DFT results

## strontium molybdate (space group I41/amd, no. 141), using the BaMoO4 cell parameters
HSEsol results
calculated energy gap: 5.4 eV